{"formula": "Ba2ScBiO6 (barium scandium bismuth oxide)", "sg": "R-3", "xc": "HSE", "calculated band gap E_g [eV]": 3.5}